cubic Be5Al (space group F-43m, #216) by r2SCAN → K_0 118 GPa
orthorhombic Tl2UO4 (space group Pbam, #55) by r2SCAN → magnetization M 0.00 Bohr magnetons per atom